Calculated properties

reaction TiCp2(NH)* → TiCp2* + NH* on N/Ti-terminated TiN(100)
functional: harmonic transition-state theory on rev-vdW-DF2
remark: this method missed its lab check on barriers
log10 of the forward rate constant in s⁻¹ (200 °C): -12.5
log10 of the forward rate constant in s⁻¹ (300 °C): -7.9
log10 of the forward rate constant in s⁻¹ (400 °C): -4.7
log10 of the backward rate constant in s⁻¹ (300 °C, per site at unit coverages): 10.5

reaction Sc(N(CH3)2)3(g) + SiHCl3(g) → ScSi(s) + 14/5 CH3NCH2(g) + 1/5 HCN(g) + 1/2 H2(g) + 1/5 CH4(g) + 3 HCl(g)
functional: optB88-vdW//rev-vdW-DF2
remark: this method missed its lab check, putting depositions too far uphill
electronic reaction energy: 5.29 eV
reaction free energy with each gas at 1 bar (200 °C): 1.69 eV
reaction free energy with each gas at 1 bar (300 °C): 1.05 eV
reaction free energy with each gas at 1 bar (400 °C): 0.40 eV

non-crystalline In–Ga–Zn oxide with [In]:[Ga]:[Zn] = 5:1:3, O atom (bonded to 3 In and 1 Zn; to 4 In without the defect; 2.65 Å from the defect) at an O vacancy holding one H (charge -1; as H on metal; the missing O was bonded to 2 In and 2 Zn; nearest metals Zn at 1.7 Å, Zn at 2.0 Å, In at 2.3 Å, In at 2.4 Å and Ga at 3.5 Å)
functional: DFT (r2SCAN)
remark: such values missed their lab check; a learned potential made the glass; it may ionize in a larger cell; metals trap two of the electrons, and in HSE06 such forms are almost never as stable as charge +1
quadrupole coupling C_Q of ¹⁷O: -3.18 MHz
field-gradient asymmetry η: 0.58

conversion of the ring species cyclo[C(CH₂CH₃)(SiCl)CHCHCHCH]* to cyclo[C(CH₂CH₃)(Si)CHCHCHCH]* with release of Cl* onto Co/Si-terminated CoSi₂(110)
functional: r2SCAN+rVV10//rev-vdW-DF2
remark: not checked against measurements
reaction energy (each species adsorbed separately): -0.03 eV

splitting of adsorbed O₂ into 2 adsorbed oxygen atoms on the iridium (211) surface carrying 1.8 CH₂CHCH₂ species per square nanometer, surface cell area 1.09 nm²
functional: rev-vdW-DF2
remark: this method missed its lab check on clean surfaces' barriers; no saddle was found on the path
energy of the proposed path's top above the adsorbed reactant: 0.00 eV
energy of the proposed path's top above the separately adsorbed products: 2.45 eV

gas-phase dissociation BMe2(tBu) → BMe(tBu) + CH3
functional: CCSD(T)//ωB97X-D3(BJ)
remark: not checked against measurements
bond dissociation energy at 0 K: 4.39 eV

*CH₃CH₂OH → *CH₃CHOH + *H on CH₂CHCHCH₂*-precovered Ru(0001), 2.0 CH₂CHCHCH₂* nm⁻², surface cell area 1.02 nm²
functional: optB88-vdW//rev-vdW-DF2
remark: the same calculation in rev-vdW-DF2 missed its lab check on clean surfaces' barriers
activation barrier from the adsorbed reactant: 0.84 eV
reverse activation barrier from the separately adsorbed products: 0.94 eV

orthorhombic Hf₀.₅Zr₀.₅O₂(100) slab supported on non-crystalline SiO₂, O atom (bonded to 3 Si at 1.69 to 1.78 Å; 4.2 Å from the defect's centre; 6.3 Å into the amorphous SiO2 from the other interface) at an O vacancy (charge +2; 3.0 Å into the amorphous SiO2 from the interface) in a stack
functional: PBEsol ΔSCF on HSE06 geometries
remark: atoms' shifts narrowly missed their lab check; one small model of the interface; the alloy is an ordered stand-in
core-level O 1s binding-energy shift (relative to the same atom without the defect): 3.16 eV
initial-state part of the O 1s shift (relative to the same atom without the defect): 3.45 eV
final-state (screening) part of the O 1s shift (relative to the same atom without the defect): -0.29 eV

Si2CN4 [Aea2], Re on C's site
functional: hybrid DFT (HSE06)
remark: the carriers may be the host's own; a charge may not be stable
lowest stable charge: -3 e

amorphous-phase In₂O₃, O atom (bonded to 3 In; 3.79 Å from the defect) at an O vacancy holding one H (charge +1; as H on metal; the missing O was bonded to 4 In; nearest metals In at 2.2 Å, In at 2.3 Å, In at 2.3 Å, In at 2.6 Å and In at 3.9 Å)
functional: LAK on r2SCAN geometries
remark: such values missed their lab check; a learned potential made the glass
quadrupole coupling C_Q of ¹⁷O: 4.73 MHz

buckled-dimer Si₀.₅Ge₀.₅(100)p(2×2) surface without adsorbates, Cl atom (bonded to Hf; one of 2 alike) of intact adsorbed HfCl4, adsorption density 0.82 nm⁻²
functional: HSE06 ΔSCF on r2SCAN+rVV10 geometries
remark: its lab check passed, but had no case like this; one random arrangement of the alloy; less sure, as electrons probably drifted into a level that the hole pulls down
core-level Cl 2p3/2 binding energy (from the vacuum level of the adsorbate-free surface, calibrated to one measured line): 203.71 eV

the gas-phase protolysis SiCl(CH3)3 + HBr → SiBrCl(CH3)2 + CH4
functional: ωB97X-D3(BJ)
H-C distance (new bond in the second product): 1.10 Å
H-C Mayer bond order (new bond in the second product): 1.00

uncovered (110) surface of SnO₂ in the rutile structure, ligand transfer O* + PF5 → O-PF4* + F*, which hands F to a top Sn atom (originally bonded to 5 O), 1.29 nm² surface cell
functional: RPBE//r2SCAN+rVV10
remark: not checked against measurements; sensitive to the slab's thickness; the saddle may be that of another motion
activation barrier (from the adsorbed state): -0.05 eV
transition-state energy (relative to the separated reactants): -0.42 eV
reverse barrier: 0.14 eV
overall barrier (largest rise from any state to a later one): 0.00 eV

reaction RhCl3* → RhCl2* + Cl* on Si-terminated MnP-type RhSi(011) (axes b < a < c) precovered with 7.6 CH3 per nm², surface cell area 1.58 nm²
functional: harmonic transition-state theory on r2SCAN+rVV10//rev-vdW-DF2
remark: the same calculation in rev-vdW-DF2 missed its lab check on clean surfaces' barriers; the layer rearranges into a higher form than its reference, and a lower one may exist; the search may have missed a lower arrangement of the layer; may be too fast, as any rise to the separated fragments isn't counted
log10 of the forward rate constant in s⁻¹ (200 °C): 8.0
log10 of the forward rate constant in s⁻¹ (300 °C): 8.8
log10 of the forward rate constant in s⁻¹ (400 °C): 9.3
log10 of the reaction probability per collision from the gas (300 °C, if the layer doesn't block it): 0.0

bare, unpassivated (101̄0) GaN, In atom (bonded to 3 C, and to N of the surface) of intact adsorbed InMe3, adsorption density 1.01 nm⁻²
functional: PBEsol ΔSCF on r2SCAN+rVV10 geometries
remark: not checked against measurements; at best metastable, as a reacted form is lower
core-level In 3d5/2 binding-energy shift (relative to In bonded to 3 C in gaseous InMe3): -1.84 eV

reactant complex of the gas-phase silylation Ni(dmap)2 + SiH2Cl2 → Ni(SiHCl2)(dmap) + Hdmap, singlet; Hdmap: 1-dimethylamino-2-propanol, dmap: 1-dimethylamino-2-propoxide
functional: PBE0-D3(BJ)//ωB97X-D3(BJ)
remark: not checked against measurements; spin-contaminated
enthalpy at 298 K relative to the separated reactants: -45.9 kJ/mol

HfO₂:(Y,W) in the polar Pca2₁ phase, on 12.5% and 6.25% of cation sites respectively, zero pressure, one Hf₂₆Y₄W₂O₆₄ SQS
functional: r2SCAN+rVV10
remark: not checked against measurements
Hill bulk modulus: 197 GPa
Hill shear modulus: 105 GPa

bare, unpassivated (110) GaAs, surface Ga atom (bonded to 3 As, and to O of the adsorbate; 0.5 Å below the adsorbate-free surface's top heavy atom) beside intact adsorbed HCOOH, adsorption density 0.74 nm⁻²
functional: r2SCAN+rVV10
bond length Ga-As: 2.44 Å
bond length Ga-O (to the adsorbate): 2.06 Å

α-cristobalite SiO₂(101) with 4.9 Q3 silanols (single Si-OH) per nm², reaction O-Cu(hfac)* + H2O → O-Cu(OH)* + Hhfac (co-reactant's ligand exchange; following O-H* + Cu(hfac)2 → O-Cu(hfac)* + Hhfac; the grafted Cu is bonded to one O of the surface), 1.63 nm² surface cell
functional: RPBE//r2SCAN+rVV10
remark: not checked against measurements
adsorption energy before reaction (negative if bound): -0.43 eV
reaction energy (from the separated reactants to the separated products): 0.44 eV
reaction energy (from the separated reactants to the adsorbed products, before desorption): 0.84 eV
desorption energy of the gaseous product: -0.40 eV

cubic aluminum arsenide (AlAs) [F4̄3m, #216], oxygen on the arsenic sublattice at the Al-core 90° Shockley partial dislocation, Burgers vector 1/6⟨112⟩, line along ⟨110⟩, glide plane (111), core structure: glide set, with the double-period reconstruction, one defect per 16.1 Å of line
functional: DFT (r2SCAN)
distance from O to its nearest atom (in the bulk, charge +1): 1.93 Å
Löwdin charge of O (in the bulk, charge +1): -0.80 e

H migration toward the Si-terminated (110) face of Mo₃Si from below, Γ_H = 10.3 nm⁻² (7 atoms per cell), only the most weakly bound adatom moves, most stable site 2.15–4.3 Å deep → most stable site 0–2.15 Å deep, over-the-barrier only (no tunneling)
functional: BEEF-vdW + harmonic transition-state theory on rescaled rev-vdW-DF2 geometries and vibrations
remark: not checked against measurements
log10 of the rate constant in s⁻¹ (200 °C): 10.0
log10 of the rate constant in s⁻¹ (300 °C): 10.6
log10 of the rate constant in s⁻¹ (400 °C): 11.0

monoclinic HfO₂ [P2₁/c, #14], Sr–S complex (Sr_{Hf}–S_{O}), q = 0, 3-fold coordinated O site, host O–Hf bond lengths 2.04–2.14 Å
functional: DFT (r2SCAN)
remark: such values missed their lab check
initial-state O 1s binding-energy shift from the perfect crystal (one atom 3.2 Å from the defect's centre, the 2nd highest in value of 3 sorts there): 0.20 eV
initial-state O 1s binding-energy shift from the perfect crystal (one atom 3.2 Å from the defect's centre, the highest in value of 3 sorts there): 0.26 eV
initial-state O 1s binding-energy shift from the perfect crystal (one atom 3.4 Å from the defect's centre): -0.15 eV
initial-state O 1s binding-energy shift from the perfect crystal (one atom 3.5 Å from the defect's centre): -0.40 eV
initial-state O 1s binding-energy shift from the perfect crystal (one atom 3.6 Å from the defect's centre): 0.45 eV
initial-state O 1s binding-energy shift from the perfect crystal (one atom 3.8 Å from the defect's centre): -0.33 eV

4H-SiC, O–Sc complex (Oᵢ–Sc_{Si}), minimum-energy configuration at every charge state
functional: DFT (r2SCAN)
remark: not checked against measurements
lowest principal value of the elastic dipole (positive if it expands the crystal) (charge 0): 10.0 eV
middle principal value of the elastic dipole (positive if it expands the crystal) (charge 0): 26.0 eV
highest principal value of the elastic dipole (positive if it expands the crystal) (charge 0): 44.3 eV

Si-H cleavage, SiH(CH₃)₂-H cluster for H-rich SiC or SiCO, OH⁻, aqueous, 3 added explicit waters, c(etchant) = 1 mol/L, along the associative path
functional: LC-ωPBE-D3(BJ)/SMD//B3LYP-D4
remark: this method missed its lab check
Gibbs energy of the reactant complex relative to the separated reactants (25 °C): 28.9 kJ/mol
Gibbs energy of the first transition state relative to the separated reactants (Si-O forms, 25 °C): 79.2 kJ/mol
Gibbs energy of the first intermediate relative to the separated reactants (adduct, 25 °C): 74.8 kJ/mol
Gibbs energy of the second transition state relative to the separated reactants (Si-H breaks, 25 °C): 83.2 kJ/mol
Gibbs energy of the second intermediate relative to the separated reactants (with the bond broken and a new group on the center, 25 °C): 44.9 kJ/mol
Gibbs energy of the product complex relative to the separated reactants (25 °C): -62.2 kJ/mol

hexagonal molybdenum carbide (MoC) [P6̄m2, #187], Cd in solid solution, element-rich limits at μi = μi(pure element) or where a vacancy formation energy reaches zero, other compounds neglected
functional: DFT (r2SCAN)
remark: not checked against measurements
equilibrium activation energy of diffusion as an interstitial, from its most stable site (Mo-rich): 8.67 eV
equilibrium activation energy of diffusion as an interstitial, from its most stable site (C-rich): 9.10 eV

atomic I adsorbed on Si-terminated NbSi2(10-12) precovered with 9.8 Si per nm², 1.53 nm² cell
functional: RPBE//rev-vdW-DF2
remark: the same calculation in rev-vdW-DF2 missed its lab check on clean surfaces
adsorption energy (negative if bound): -1.98 eV
change in adsorption energy from the clean surface (positive if weaker): 0.27 eV

the reaction Al(CH2CHCH2)(CH3)2* → Al(CH3)2* + CH2CHCH2* on Al-terminated NiAl(100)
functional: rev-vdW-DF2
remark: this method puts whole depositions too far uphill
reaction energy (each species adsorbed separately): -0.59 eV

ferroelectric o-phase (Pca21) Hf₀.₅Zr₀.₅O₂ (001) layer between two grounded W (110) contacts, 8-cation-layer monodomain film, cation-ordered, sharp interfaces, bcc W electrodes strained to the film lattice, 1/6 excess O per terminal cation at the top interface, P referenced to cubic fluorite and directed away from the top electrode
functional: r2SCAN+rVV10
remark: not checked against measurements
out-of-plane electric field in the film (negative if it opposes the polarization): 2.6 MV/cm

MoO₂Cl₂ on clean GaSb(110), molecular adsorption, coverage 0.63 nm⁻²
functional: ωB97M-V//r2SCAN+rVV10
remark: the same calculation in r2SCAN+rVV10 missed its lab check
adsorption energy (negative if bound): -1.23 eV

alpha-Al₂O₃ [R3̄c, #167], Ta incorporated on the Al sublattice (Ta_{Al}), charge 0, spin 1, about C3 symmetry, nucleus: O with 3 Al at 1.84 to 2.01 Å and 1 Ta at 2.11 Å, 2.11 Å from the atom with the most spin, mean of 3 alike
functional: hybrid DFT (HSE06)
principal ¹⁷O hyperfine value (smallest in size): -0.44 MHz
principal ¹⁷O hyperfine value (middle in size): 1.88 MHz
principal ¹⁷O hyperfine value (largest in size): -3.69 MHz
core-polarization part of the isotropic ¹⁷O hyperfine coupling: 0.77 MHz

amorphous Zn2SiO4, reaction Zn-O + HF → Zn-F + H-O of one molecule with one Zn-O bond, at one 1.95 Å bond picked as typical, with the attacked Zn bonded to 4 O, and the leaving O to 1 Si and 2 Zn at angles of 109° and 135° to the bond
functional: r2SCAN+rVV10
remark: barely checked against measurements; a learned potential made the glass; other bonds change too; probably about 0.2 eV too low, to judge by coupled cluster on molecules; the search is unsure in glasses with a metal; the attacked bond doesn't fully break; a higher saddle may lie on the way
transition-state energy (relative to the free gas and the empty glass): 0.56 eV

amorphous gallium-zinc oxide (1:1 Ga:Zn), O atom (bonded to 2 Ga and 1 Zn; 3.51 Å from the defect) at interstitial H (charge +1; as a hydroxyl; nearest metals Zn at 2.5 Å, Ga at 2.5 Å, Ga at 2.5 Å, Ga at 2.6 Å and Zn at 2.8 Å)
functional: HSE06 on r2SCAN geometries
remark: such values missed their lab check; a learned potential made the glass; includes a lasting rearrangement of the glass
quadrupole coupling C_Q of ¹⁷O: 5.53 MHz